Simulation summary

formula & system & method & remark & free-surface segregation energy from a substitutional site in bulk Cu (negative if bound) (solute at its most stable site on either fracture surface) [eV] \\
\hline
Mg at the Σ5 (310)[001] symmetric tilt grain boundary in fcc Cu & one solute atom per 0.81 nm² & r²SCAN & not checked against measurements & -0.92 \\